Relaxed structures from a DFT study of one Ar atom in amorphous La2Si2O7

They can include metastable forms, forms that only their symmetry keeps from distorting, and reference structures, such as a clean host or a free molecule. Many lattices were held, and may come from another functional. Learned potentials proposed many of the starting structures, and made any amorphous part.

A cell of the film with one added Ar (1 Ar, 20 La, 70 O and 20 Si atoms), relaxed in r2SCAN+rVV10:
111
Lattice="11.6534 -0.298 -0.0912 -0.302 11.5676 0.1782 -0.0929 0.1776 11.7196" pbc="T T T"
O 10.597 2.731 0.022
O 0.733 4.99 0.115
La 6.446 5.53 0.202
O 0.909 7.542 0.211
O 4.819 3.378 0.295
O 1.456 2.451 0.444
La 8.241 2.04 0.763
Si 0.337 3.548 0.787
La 9.191 8.66 0.761
O 9.895 11.004 1.22
O 10.514 6.08 1.331
O 5.383 7.993 1.37
La 3.02 7.359 1.47
O 3.677 11.126 1.583
O 6.123 1.396 1.717
Si 5.403 2.832 1.69
O 6.656 3.867 1.976
O 7.421 6.592 2.201
O 0.2 3.894 2.405
O 3.838 5.474 2.388
O 7.578 9.207 2.381
Si 6.52 7.955 2.533
Si 10.027 -0.029 2.572
O 11.039 1.27 2.688
O 8.516 0.483 2.801
O 9.188 3.168 2.783
Si 10.856 6.507 2.871
O 10.232 8.017 2.933
O 4.387 2.918 2.974
O 2.744 9.1 3.024
Si 3.142 10.682 3.045
Si 10.691 2.803 3.179
O 0.795 6.94 3.331
O 1.696 11.425 3.27
Si 4.073 4.453 3.6
La 7.799 4.83 3.781
O 10.229 5.462 3.911
O 10.25 10.515 3.867
La 6.476 0.688 4.071
O 6.165 7.955 4.124
La 0.559 9.445 4.082
O 4.156 11.097 4.21
La 1.814 1.697 4.464
O 2.719 4.097 4.464
O 5.28 4.881 4.595
O 11.181 2.828 4.731
La 8.589 8.973 4.654
La 0.8 5.224 5.152
O 7.175 2.502 5.507
O 8.196 6.727 5.616
O 10.649 8.469 5.734
O 8.053 11.112 5.696
O 3.524 1.632 5.835
O 1.037 10.893 5.926
O 8.784 4.309 6.149
La 5.752 7.022 6.281
O 1.263 7.604 6.428
O 3.401 6.112 6.472
O 5.703 11.173 6.459
La 9.637 1.389 6.565
Si 9.07 5.841 6.646
O 10.717 6.032 6.589
O 3.725 8.689 6.576
O 0.622 1.44 6.822
Si 7.416 3.504 6.777
La 4.047 3.687 6.822
Si 11.355 7.548 6.813
La 3.481 11.061 6.917
O 1.595 3.771 7.016
Si 7.116 10.648 6.972
O 6.285 4.601 7.066
Si 2.798 7.484 7.055
O 7.322 9.057 7.215
Si 0.288 11.345 7.316
O 10.377 10.89 7.546
Si 0.705 2.734 7.874
O 8.075 2.746 8.022
O 10.811 2.884 7.967
O 7.995 -0.014 8.051
O 8.679 6.096 8.178
O 11.235 8.028 8.308
O 1.346 10.917 8.466
O 4.467 1.956 8.65
O 2.712 7.421 8.721
O 5.299 7.183 8.757
Ar 0.751 5.511 9.037
O 3.751 4.905 9.098
La 8.97 8.365 9.136
O 4.714 10.817 9.08
O 1.223 2.229 9.312
Si 3.974 6.474 9.391
Si 5.03 0.736 9.535
La 9.394 4.135 9.601
Si 7.913 0.186 9.692
La 0.998 9.223 10.108
O 6.536 0.974 10.154
O 9.104 1.107 10.259
La 3.054 3.12 10.523
O 10.326 6.35 10.505
O 7.572 10.242 10.458
La 5.513 8.944 10.558
O 10.462 9.563 10.618
O 3.965 0.722 10.809
La 11.388 0.565 10.925
O 4.085 6.764 10.992
O 7.542 7.644 10.99
O 7.801 4.103 11.145
O 3.29 9.569 11.333
Si 11.366 6.241 11.712
O 1.346 11.182 11.658
Si 2.942 11.078 11.845

A cell of the film with one added Ar (1 Ar, 20 La, 70 O and 20 Si atoms), relaxed in r2SCAN+rVV10:
111
Lattice="11.6534 -0.298 -0.0912 -0.302 11.5676 0.1782 -0.0929 0.1776 11.7196" pbc="T T T"
O 10.615 2.709 0.025
O 0.941 4.812 0.092
O 1.118 7.412 0.129
La 6.47 5.555 0.167
O 4.792 3.462 0.326
O 1.435 2.265 0.518
La 8.246 2.061 0.748
Si 0.376 3.435 0.804
La 9.248 8.577 0.77
Ar 6.221 10.716 0.886
O 10.705 6.028 1.221
O 9.86 10.982 1.196
O 5.494 7.875 1.354
La 3.107 7.39 1.509
O 3.538 11.248 1.59
Si 5.38 2.952 1.732
O 6.126 1.537 1.777
O 6.611 4 2.012
O 7.575 6.552 2.142
O 0.206 3.834 2.405
O 3.796 5.51 2.49
Si 6.613 7.85 2.53
O 7.677 9.098 2.473
Si 9.983 -0.066 2.554
O 10.983 1.238 2.719
O 8.468 0.448 2.763
O 9.165 3.153 2.794
Si 10.956 6.454 2.791
O 10.322 7.958 2.867
O 4.357 2.968 3.011
O 2.749 9.15 3.033
Si 3.066 10.746 3.048
Si 10.672 2.784 3.185
O 0.873 6.904 3.325
O 1.592 11.415 3.296
Si 4.04 4.476 3.681
La 7.833 4.858 3.796
O 10.281 5.432 3.834
O 10.219 10.455 3.823
La 6.451 0.756 4.074
O 6.185 7.799 4.095
La 0.549 9.419 4.117
O 4.085 11.201 4.192
La 1.775 1.698 4.469
O 2.689 4.089 4.538
O 11.161 2.823 4.74
O 5.253 4.883 4.676
La 8.583 8.965 4.683
La 0.783 5.234 5.187
O 7.164 2.526 5.537
O 8.203 6.731 5.639
O 8.038 11.152 5.638
O 10.629 8.455 5.752
O 3.462 1.656 5.866
O 0.974 10.962 5.95
O 8.761 4.332 6.186
La 5.714 6.97 6.269
O 1.241 7.597 6.414
O 5.663 11.176 6.399
O 3.381 6.114 6.466
La 9.624 1.459 6.563
O 10.704 6.023 6.637
Si 9.052 5.858 6.699
O 3.669 8.693 6.667
Si 7.389 3.526 6.814
Si 11.345 7.537 6.831
O 0.624 1.525 6.896
La 3.999 3.69 6.876
Si 7.095 10.699 6.906
La 3.442 11.08 6.907
O 6.254 4.61 7.12
Si 2.756 7.456 7.087
O 1.558 3.926 7.168
O 7.307 9.113 7.18
Si 0.273 11.419 7.365
O 10.361 10.958 7.608
O 7.962 0.104 7.933
Si 0.668 2.836 7.945
O 8.064 2.774 8.049
O 10.773 2.986 7.959
O 8.652 6.15 8.218
O 11.245 8.07 8.305
O 1.334 10.951 8.495
O 4.392 1.958 8.637
O 5.195 7.143 8.721
O 2.585 7.306 8.743
La 8.98 8.494 9.056
O 4.68 10.83 9.05
O 3.69 4.858 9.152
O 1.127 2.308 9.394
Si 3.895 6.428 9.415
Si 5 0.751 9.503
Si 7.896 0.239 9.578
La 9.438 4.163 9.612
O 6.525 1.026 10.047
La 1.036 9.167 10.093
O 9.092 1.102 10.22
O 7.566 10.248 10.204
O 10.667 6.109 10.343
La 5.522 8.909 10.415
La 3.001 3.109 10.599
O 10.483 9.482 10.644
O 3.978 0.736 10.809
La 11.365 0.505 10.906
O 7.626 7.669 10.925
O 4.089 6.774 10.993
O 7.821 4.112 11.177
O 3.379 9.59 11.367
O 1.347 11.127 11.572
Si -0.048 6.386 11.716
Si 2.935 11.089 11.824

A cell of the film with one added Ar (1 Ar, 20 La, 70 O and 20 Si atoms), relaxed in r2SCAN+rVV10:
111
Lattice="11.6534 -0.298 -0.0912 -0.302 11.5676 0.1782 -0.0929 0.1776 11.7196" pbc="T T T"
O 10.689 2.656 0.037
O 0.949 4.826 0.092
O 4.846 3.379 0.345
La 6.496 5.563 0.31
O 1.506 2.288 0.541
La 8.301 2.056 0.82
Si 0.426 3.444 0.817
La 9.149 8.73 0.753
O 10.676 6.027 1.186
O 9.898 11.074 1.211
O 5.419 7.951 1.34
La 3.033 7.363 1.487
O 3.663 11.1 1.594
Si 5.413 2.839 1.745
O 6.145 1.408 1.755
O 6.646 3.886 2.06
O 3.779 5.432 2.344
O 7.471 6.658 2.26
O 0.263 3.853 2.415
O 7.539 9.273 2.395
Si 6.514 7.997 2.541
Si 10.055 -0.026 2.587
Si 10.929 6.492 2.741
O 8.552 0.5 2.836
O 11.075 1.252 2.79
O 9.242 3.173 2.791
O 10.278 7.993 2.814
O 4.375 2.919 3.016
O 2.771 9.092 3.082
Si 3.119 10.681 3.061
Si 10.735 2.81 3.209
O 1.651 11.39 3.248
O 0.854 6.949 3.256
Si 4.044 4.473 3.598
La 7.857 4.837 3.794
O 10.282 5.483 3.815
O 10.244 10.451 3.827
La 6.501 0.647 4.051
O 6.119 8.02 4.12
La 0.562 9.421 4.107
O 4.093 11.167 4.236
La 1.831 1.699 4.409
O 2.704 4.113 4.491
O 5.24 4.994 4.548
La 8.577 8.951 4.635
O 11.215 2.871 4.759
La 0.796 5.274 5.162
O 7.273 2.506 5.353
O 8.178 6.733 5.629
O 10.604 8.477 5.731
O 8.063 11.066 5.718
O 3.477 1.696 5.858
O 1.013 10.976 5.928
O 8.813 4.324 6.14
La 5.678 6.997 6.223
O 3.329 6.147 6.442
O 1.213 7.655 6.403
O 5.708 11.239 6.48
La 9.655 1.392 6.563
O 10.689 6.046 6.623
O 3.66 8.722 6.638
Si 7.431 3.473 6.66
Si 9.04 5.851 6.679
La 3.949 3.714 6.849
Si 11.312 7.565 6.821
O 0.661 1.537 6.881
O 6.274 4.554 6.871
La 3.473 11.111 6.917
Si 7.1 10.649 6.988
O 1.511 3.949 7.126
Si 2.731 7.503 7.072
O 7.24 9.052 7.249
Si 0.319 11.436 7.344
O 10.41 10.964 7.591
O 8.044 2.688 7.911
Si 0.674 2.841 7.938
O 10.764 2.923 8.014
O 8.018 -0.059 8.079
O 8.621 6.101 8.204
O 11.181 8.08 8.301
O 1.368 10.961 8.482
O 4.366 1.89 8.619
O 5.137 7.101 8.691
O 2.546 7.382 8.73
O 3.472 4.897 9.104
La 8.925 8.429 9.089
O 4.688 10.783 9.088
O 1.18 2.32 9.378
Si 3.817 6.44 9.4
Si 4.974 0.71 9.527
Ar 6.127 4.093 9.527
La 9.411 4.138 9.628
Si 7.874 0.196 9.711
O 6.489 1.005 10.099
La 0.995 9.197 10.081
O 9.062 1.124 10.282
O 10.658 6.046 10.295
La 5.472 8.881 10.475
O 7.514 10.26 10.507
La 3.019 3.131 10.618
O 10.428 9.496 10.631
O 3.94 0.704 10.823
La 11.395 0.554 10.892
O 7.594 7.626 10.939
O 4.062 6.743 10.982
O 3.312 9.552 11.33
O 8.062 4.233 11.442
Si -0.079 6.375 11.686
O 1.331 11.12 11.661
O 0.981 7.594 11.797
Si 2.931 11.049 11.853

A cell of the film with one added Ar (1 Ar, 20 La, 70 O and 20 Si atoms), relaxed in r2SCAN+rVV10:
111
Lattice="11.6534 -0.298 -0.0912 -0.302 11.5676 0.1782 -0.0929 0.1776 11.7196" pbc="T T T"
La 6.385 5.582 0.134
O 4.777 3.516 0.324
O 1.367 2.374 0.381
Si 0.279 3.541 0.553
La 9.014 8.691 0.746
La 8.243 2.143 0.755
O 10.657 6.203 1.114
O 9.883 11.023 1.195
La 3.015 7.391 1.45
O 5.353 7.91 1.364
O 3.673 11.09 1.548
O 6.101 1.483 1.639
Si 5.415 2.936 1.668
O 6.691 3.941 1.946
O 0.154 4.036 2.103
O 7.512 6.707 2.075
O 7.451 9.285 2.444
Si 10.001 0.039 2.523
O 3.728 5.493 2.478
Si 6.483 7.961 2.524
O 10.992 1.366 2.596
O 8.454 0.486 2.721
O 9.231 3.269 2.732
Si 10.915 6.604 2.69
O 10.252 8.102 2.807
O 4.491 2.962 3.015
Si 10.784 2.956 3.019
Si 3.136 10.716 3.027
O 2.737 9.143 3.062
O 0.845 7.056 3.172
O 1.716 11.488 3.3
Si 4.105 4.478 3.656
La 7.851 4.996 3.683
O 10.264 5.567 3.725
O 10.211 10.607 3.851
La 6.386 0.867 3.959
O 6.182 7.81 4.113
La 0.543 9.519 4.088
O 4.189 11.146 4.166
O 11.504 3.065 4.465
O 2.798 4.013 4.533
La 1.746 1.709 4.585
O 5.315 4.969 4.613
La 8.584 9.006 4.595
La 0.955 5.348 5.043
Ar 9.288 1.537 5.064
O 6.692 2.552 5.593
O 8.232 6.803 5.616
O 10.647 8.414 5.61
O 3.506 1.572 5.927
O 8.64 4.312 6.023
O 1.02 10.909 6.063
O 6.171 10.874 6.122
La 5.717 6.91 6.312
O 1.259 7.64 6.334
O 3.328 6.089 6.402
O 10.722 5.981 6.515
Si 9.069 5.799 6.569
O 8.68 10.332 6.646
Si 11.34 7.516 6.715
O 3.728 8.637 6.688
Si 7.331 3.478 6.763
La 3.775 11.001 6.768
O 0.612 1.488 6.923
La 4.065 3.649 6.859
O 1.556 3.901 7.015
Si 2.743 7.437 7.058
O 6.269 4.625 7.192
Si 7.172 10.317 7.251
Si 0.7 11.471 7.568
La 9.722 0.914 7.696
Si 0.702 2.88 7.895
O 6.835 8.864 7.874
O 8.067 2.715 7.973
O 10.807 2.996 8.038
O 8.676 6.034 8.103
O 11.24 8.032 8.196
O 1.991 11.024 8.431
O 11.099 10.908 8.501
O 7.381 11.392 8.5
O 4.568 2.079 8.735
O 5.077 6.955 8.704
O 2.501 7.291 8.702
O 4.84 10.938 9.003
O 3.482 4.801 9.086
La 9.021 8.192 9.145
O 1.223 2.3 9.305
Si 3.744 6.347 9.404
Si 5.049 0.802 9.566
La 9.37 4.227 9.561
Si 7.749 0.067 9.95
La 0.972 9.291 9.969
O 9.118 0.915 10.137
La 5.464 8.831 10.207
O 10.415 6.315 10.265
O 6.498 1.031 10.358
La 3.029 3.082 10.563
O 10.408 9.331 10.716
O 3.925 0.709 10.774
O 7.493 7.537 10.829
O 7.406 10.208 10.839
La 11.437 0.489 10.988
O 3.973 6.687 10.978
O 7.769 4.131 11.12
O 3.354 9.558 11.215
O 0.61 5.076 11.461
O 10.438 2.862 11.565
Si -0.181 6.539 11.556
O 1.007 7.625 11.634
O 1.364 11.099 11.66
Si 2.974 11.022 11.794

A cell of the film with one added Ar (1 Ar, 20 La, 70 O and 20 Si atoms), relaxed in r2SCAN+rVV10:
111
Lattice="11.6534 -0.298 -0.0912 -0.302 11.5676 0.1782 -0.0929 0.1776 11.7196" pbc="T T T"
La 6.404 5.592 0.14
O 1.06 7.479 0.118
O 4.876 3.348 0.294
O 1.321 2.326 0.43
La 8.216 2.196 0.59
Si 0.243 3.495 0.62
O 9.444 0.008 0.767
La 9.102 8.775 0.819
O 10.61 6.022 1.15
O 5.336 7.862 1.313
La 3.036 7.327 1.482
O 3.626 11.07 1.577
Si 5.461 2.86 1.699
O 6.219 1.436 1.767
O 6.682 3.935 1.933
O 7.425 6.605 2.14
O 0.04 3.892 2.186
O 7.4 9.23 2.299
Si 9.781 0.006 2.36
O 3.772 5.413 2.426
Si 6.449 7.909 2.491
O 10.876 1.214 2.575
Si 10.845 6.374 2.742
O 9.117 3.044 2.845
O 10.22 10.167 2.826
O 10.059 7.775 2.913
O 4.459 2.902 3.004
Si 3.084 10.673 3.046
Si 10.692 2.768 3.114
O 2.747 9.082 3.088
O 0.767 6.94 3.224
O 1.618 11.386 3.267
O 8.511 0.092 3.38
Si 4.102 4.438 3.649
La 7.833 4.884 3.732
O 10.283 5.282 3.78
La 0.488 9.384 3.891
La 6.348 0.871 4.108
O 6.126 7.9 4.084
O 4.045 11.214 4.208
La 2.047 1.661 4.512
O 11.459 2.831 4.548
O 2.775 4.044 4.539
La 8.521 9.113 4.463
O 5.343 4.89 4.579
Ar 10.851 0.045 5.038
La 0.8 5.226 5.156
O 8.181 6.94 5.616
O 10.685 8.623 5.558
O 7.204 2.473 5.662
O 3.859 1.657 5.838
O 8.711 4.477 6.123
O 6.014 10.756 6.092
O 1.246 10.945 6.155
La 5.694 7.026 6.318
O 1.254 7.679 6.35
O 3.373 6.131 6.424
O 10.68 6.204 6.52
Si 9.039 6.005 6.61
O 8.549 10.295 6.59
Si 11.349 7.722 6.692
Si 7.419 3.609 6.807
O 3.731 8.655 6.76
O 1.095 1.628 6.938
La 4.032 3.716 6.943
La 3.691 11.012 6.878
O 6.236 4.661 7.079
Si 2.727 7.452 7.079
O 1.54 4.115 7.17
Si 7.067 10.324 7.227
La 9.452 1.201 7.265
Si 0.72 11.579 7.596
Si 0.735 2.938 7.911
O 10.802 2.974 7.867
O 6.771 8.921 7.971
O 7.529 0.017 8.125
O 8.058 2.959 8.127
O 8.656 6.214 8.151
O 11.22 8.283 8.161
O 10.925 11.292 8.261
O 1.846 11.024 8.621
O 2.49 7.275 8.726
O 4.517 2.077 8.781
O 5.094 6.981 8.777
O 4.787 10.941 9.085
O 3.523 4.803 9.15
La 8.99 8.38 9.185
O 1.119 2.447 9.398
Si 3.75 6.361 9.443
La 9.503 4.331 9.535
Si 5.029 0.819 9.629
Si 7.785 0.151 9.758
O 9.13 1.039 9.822
La 0.993 9.238 10.068
O 10.573 6.413 10.272
La 5.485 8.873 10.286
O 6.525 1.029 10.354
O 7.536 10.233 10.533
La 2.983 3.106 10.657
La 11.33 0.531 10.757
O 10.457 9.563 10.764
O 3.923 0.737 10.851
O 7.566 7.621 10.935
O 3.928 6.681 11.023
O 7.849 4.243 11.053
O 3.308 9.576 11.24
O 10.424 2.922 11.507
O 0.666 5.06 11.594
Si -0.148 6.51 11.65
O 1.307 11.143 11.653
Si 2.911 11.044 11.818

A cell of the film with one added Ar (1 Ar, 20 La, 70 O and 20 Si atoms), relaxed in r2SCAN+rVV10:
111
Lattice="11.8269 -0.1896 -0.4347 -0.1991 11.0832 0.3887 -0.4164 0.3654 11.9932" pbc="T T T"
La 5.663 4.329 0.047
O 5.337 -0.022 0.227
O 10.242 5.578 0.312
O 0.605 3.932 0.81
O 4.796 6.613 0.89
Si 2.223 4.287 1.224
La 11.187 1.074 1.329
La 7.391 9.969 1.295
O 8.649 0.974 1.681
O 6.449 2.619 1.756
O 2.857 2.928 1.846
O 9.836 8.108 1.769
O 6.964 7.721 1.967
La 4.328 1.143 2.13
La 8.7 6.005 2.137
O 0.967 8.886 2.127
Si 5.663 6.832 2.254
O 1.591 0.506 2.529
Si 7.842 2.137 2.486
O 2.042 5.271 2.523
O 8.953 3.428 2.596
O 6.148 5.323 2.587
O 5.754 10.177 3.028
O 10.743 10.308 3.039
O 11.47 2.541 3.122
Si 9.915 8.893 3.196
O 3.235 9.852 3.182
Si 1.538 9.999 3.167
O 10.778 5.179 3.29
O 4.661 7.608 3.257
Si 10.342 3.623 3.545
O 8.435 9.409 3.614
La 0.946 6.919 3.711
Si 4.649 9.174 3.655
O 7.447 1.741 4.014
O 4.319 2.175 4.115
La 2.131 3.088 4.276
O 10.679 7.952 4.295
La 5.841 3.89 4.617
O 8.37 6.246 4.696
O 1.195 9.493 4.675
O 9.929 3.513 5.093
O 4.883 9.316 5.241
La 7.042 10.479 5.183
O 3.633 4.606 5.301
O 2.659 7.121 5.537
O 1.086 5.141 5.64
La 11.033 10.219 5.601
La 10.502 5.66 5.998
O 6.071 6.011 6.031
Si 7.555 6.705 6.027
Si 2.602 5.596 6.097
La 2.864 9.354 6.325
O 11.548 1.287 6.423
O 7.334 8.294 6.413
O 8.962 10.906 6.362
O 2.218 2.329 6.573
O 7.179 3.344 6.556
La 9.308 2.005 6.811
Si 1.254 1.243 7.303
O 8.479 6.135 7.304
O 10.488 8.788 7.35
O 1.222 10.714 7.359
O 3.882 11.052 7.649
O 3.022 5.488 7.69
O 10.472 3.915 7.812
O 6.575 11.093 7.851
Si 5.364 0.55 7.975
O 5.355 2.227 8
Si 6.563 3.364 8.024
La 5.091 6.906 7.982
La 8.381 9.47 8.343
O -0.063 6.764 8.396
O 3.139 8.31 8.418
Si 11.12 7.927 8.561
La 3.114 3.254 8.69
O 5.978 4.693 8.715
O 1.783 1.342 8.848
O 9.565 0.372 8.852
O 7.835 2.835 8.99
Si 11.417 3.683 9.092
O 1.137 4.288 9.437
O 6.95 7.727 9.368
O 4.932 0.279 9.578
O 11.376 2.135 9.6
La 8.439 5.644 9.645
O 9.856 7.681 9.597
La 2.43 10.174 9.65
La 1.855 6.591 9.933
O 0.407 8.888 9.909
Si 10.331 0.997 10.099
O 10.642 4.618 10.243
O 4.395 6.566 10.367
Si 7.87 2.527 10.639
O 4.548 2.649 10.808
Si 5.246 1.191 10.918
O 6.889 1.271 10.914
O 9.335 1.966 11.045
Si 6.975 8.038 10.985
O 7.473 3.917 11.293
O 2.86 8.535 11.307
O 8.101 9.143 11.328
O 5.542 8.77 11.376
Si 4.24 7.773 11.468
O 7.12 6.558 11.648
O 10.73 11.063 11.593
Ar 1.915 1.093 11.679
Si 11.154 5.319 11.662
O 0.295 6.762 11.791
La 10.766 8.601 11.763
O 2.682 5.059 11.92

A cell of the film with one added Ar (1 Ar, 20 La, 70 O and 20 Si atoms), relaxed in r2SCAN+rVV10:
111
Lattice="11.8269 -0.1896 -0.4347 -0.1991 11.0832 0.3887 -0.4164 0.3654 11.9932" pbc="T T T"
La 5.882 4.285 0.107
O 1.238 4.552 0.491
Ar 10.48 3.041 0.734
O 10.938 5.997 0.802
O 3.746 3.548 0.874
O 4.916 6.618 1.057
La 7.678 10.031 1.19
Si 2.309 3.882 1.52
O 9.881 9.231 1.522
O 6.429 2.581 1.732
O 0.92 8.795 1.736
O 7.31 7.672 1.889
La -0.025 0.76 1.979
O 8.56 0.87 1.958
La 4.133 1.229 2.015
O 1.719 2.45 2.045
La 8.933 5.914 2.348
Si 5.982 6.846 2.302
O 3.506 9.267 2.299
Si 7.697 2.057 2.617
O 6.439 5.326 2.637
O 5.875 10.21 2.718
O 2.332 4.858 2.82
Si 1.945 9.437 2.804
O 8.787 3.324 2.943
O 1.871 11.047 3.005
Si 10.11 8.984 3.123
La 0.82 6.606 3.253
Si 4.746 9.206 3.338
O 10.923 4.683 3.422
O 10.545 7.439 3.395
O 5.222 7.655 3.479
O 11.337 9.991 3.508
O 11.161 1.945 3.552
Si 10.23 3.254 3.822
O 4.061 2.391 3.917
O 8.84 9.508 3.977
O 7.071 1.72 4.085
O 1.805 8.558 4.166
La 2.012 3.121 4.55
La 5.786 3.893 4.648
O 8.449 6.325 4.677
O 4.487 9.862 4.793
La 6.935 10.507 5.103
O 9.873 3.444 5.381
O 3.66 4.527 5.546
O 1.265 5.613 5.586
La 10.697 10.734 5.614
La 10.533 5.676 5.963
O 6.156 5.925 6.002
Si 7.542 6.767 5.959
O 3.484 7.166 6.035
O 8.879 0.098 6.096
Si 2.782 5.731 6.197
O 7.121 8.328 6.309
La 2.726 9.378 6.283
O 7.199 3.349 6.663
O 11.401 1.459 6.788
O 2.016 2.498 6.81
O 1.059 10.943 7.03
O 10.335 8.967 7.126
La 9.219 2.096 7.202
O 8.538 6.345 7.215
Si 1.128 1.28 7.444
O 6.322 11.05 7.645
O 3.62 11.116 7.637
O 5.108 2.307 7.733
Si 5.177 0.62 7.799
O 2.93 5.485 7.845
La 5.054 6.898 7.911
Si 6.398 3.3 8.042
O 10.217 4.309 8.067
O -0.03 7.048 8.12
Si 11.078 8.171 8.327
La 8.236 9.499 8.284
O 3.194 8.458 8.507
O 6.056 4.714 8.719
La 2.943 3.329 8.812
O 9.758 0.127 8.919
O 1.665 1.259 8.988
O 7.421 2.423 9.074
Si 11.226 3.946 9.28
O 6.895 7.686 9.306
O 4.998 0.403 9.441
La 8.407 5.656 9.426
O 9.854 7.808 9.385
O 0.958 4.427 9.564
La 1.845 6.86 9.639
O 0.38 9.182 9.62
O 10.881 2.404 9.654
La 2.531 10.284 9.933
Si 10.283 0.978 10.163
O 4.643 2.886 10.486
O 10.591 4.912 10.493
O 4.259 6.381 10.546
Si 7.62 2.291 10.726
Si 4.915 1.329 10.798
Si 6.997 7.994 10.925
O 8.941 1.403 11.043
O 8.076 9.18 11.125
O 11.26 0.226 11.195
O 7.59 3.792 11.241
O 6.475 1.271 11.35
O 0.304 7.194 11.376
O 2.859 8.445 11.383
O 5.539 8.638 11.37
La 10.716 8.867 11.5
O 7.352 6.536 11.559
Si 4.223 7.659 11.576
O 3.824 0.633 11.712
Si -0.365 5.934 12.066

A cell of the film with one added Ar (1 Ar, 20 La, 70 O and 20 Si atoms), relaxed in r2SCAN+rVV10:
111
Lattice="11.8269 -0.1896 -0.4347 -0.1991 11.0832 0.3887 -0.4164 0.3654 11.9932" pbc="T T T"
La 5.829 4.328 0.137
O 10.502 5.838 0.472
O 3.567 3.865 0.844
O 0.739 4.124 0.846
O 4.79 6.621 1.032
La 11.545 1.161 1.331
La 7.746 10.015 1.313
O 6.461 2.633 1.724
Si 2.185 4.013 1.664
O 9.814 8.37 1.666
O 8.712 1.037 1.82
O 1.691 0.113 1.909
La 4.042 1.304 1.949
O 7.077 7.764 1.864
O 1.02 8.494 1.985
La 8.823 6.119 2.196
O 1.934 2.53 2.311
Si 5.8 6.893 2.302
Si 7.836 2.206 2.513
O 3.408 9.663 2.526
O 8.91 3.529 2.67
O 6.316 5.398 2.661
O 5.893 10.292 2.731
Si 1.761 9.702 2.783
O 2.151 5.077 2.881
O 10.941 10.381 3.039
Si 10.074 8.996 3.146
O 11.349 2.445 3.298
O 10.811 5.14 3.414
O 4.974 7.733 3.411
Si 4.743 9.346 3.38
Si 10.281 3.603 3.656
O 8.628 9.504 3.692
La 1.019 6.889 3.837
O 4.19 2.346 3.945
O 7.366 1.89 4.048
O 10.819 7.957 4.163
O 1.576 9.357 4.364
La 2.023 3.105 4.621
La 5.815 3.908 4.638
O 8.382 6.441 4.677
O 4.673 9.887 4.898
La 7.038 10.644 5.052
O 9.866 3.557 5.212
La 10.967 10.404 5.539
O 3.663 4.553 5.563
O 2.795 7.117 5.708
O 1.117 5.188 5.821
La 10.416 5.756 5.991
O 6.069 6.061 6.007
Si 7.489 6.865 5.968
Si 2.642 5.609 6.26
O 7.125 8.442 6.307
La 2.932 9.405 6.323
O 8.946 11.048 6.3
O 11.552 1.338 6.532
O 7.266 3.438 6.639
O 2.224 2.328 6.822
La 9.292 2.039 6.952
O 6.767 0.193 7.203
O 1.213 10.757 7.152
O 8.44 6.418 7.27
O 10.423 8.964 7.286
Si 1.238 1.167 7.411
O 3.853 11.106 7.687
Si 5.385 0.692 7.826
O 5.245 2.37 7.81
O 3.015 5.51 7.865
O 10.246 4.206 7.97
La 5.113 6.861 8.022
Si 6.542 3.381 8.056
O -0.063 6.973 8.219
La 8.285 9.487 8.252
Si 11.126 8.114 8.463
O 3.298 8.385 8.499
La 3.023 3.264 8.81
O 6.124 4.765 8.76
O 9.504 0.267 8.858
O 1.739 1.147 8.957
O 7.633 2.609 9.083
Si 11.269 3.803 9.156
O 6.907 7.742 9.344
O 11.112 2.2 9.409
O 5.225 0.403 9.453
O 1.001 4.371 9.503
O 9.897 7.777 9.521
La 8.458 5.698 9.563
La 1.815 6.778 9.692
O 0.47 9.028 9.78
La 2.713 10.233 9.887
Si 10.273 0.955 10.072
O 10.567 4.615 10.433
O 4.234 6.381 10.523
O 4.678 2.823 10.571
Si 7.805 2.47 10.747
Si 5.157 1.296 10.838
Si 6.925 8.066 10.966
O 9.245 1.798 11.081
O 8.008 9.229 11.23
O 6.744 1.337 11.3
O 7.611 3.943 11.301
O 5.426 8.676 11.315
O 2.781 8.426 11.37
Ar 1.65 2.051 11.488
O 10.847 11.101 11.515
O 7.201 6.595 11.611
O 0.397 6.807 11.57
Si 4.159 7.658 11.556
Si 11.269 5.457 11.68
La 10.859 8.642 11.677
O 4.197 0.499 11.807
